RPA@r2SCAN gives CuAgGaAlO4 (space group I-4) (remark: doubtful: the cell and its end members may not have kept one structure) a mixing enthalpy with respect to I-4 Ag2GaAlO4 and I-4 Cu2GaAlO4 of 30.49 meV/atom.
LAK gives Cu2Pt3 (space group P-3m1, #164) (constrained to the Cu2Al3 lattice) a density of states within about 0.2 eV of the Fermi energy of 1.207 states/eV per atom.
BLYP gives MgHgF4 (space group P4/mmm) (remark: without LO-TO splitting) a top zone-centre optical mode of 423 cm^-1.
HISS gives TaNb3Ni2 (space group Amm2) (-2.4% biaxial strain in the (100) plane) a density of states within about 0.2 eV of the Fermi energy of 0.607 states/eV per atom, an E_strain of 8.982 meV/atom and a ⟨σ_∥⟩ (tension positive) of -3.227 GPa.